Simulation summary

## Ti3WC2As2 (P3m1)
PET-OMat-S (machine-learned potential) results
shear modulus (VRH average): 110.9 GPa
E_Hill: 276.4 GPa
elastic stiffness coefficient c11: 292.3 GPa
elastic stiffness coefficient c12: 108.2 GPa
elastic stiffness coefficient c13: 130.7 GPa
elastic stiffness coefficient c33: 315.2 GPa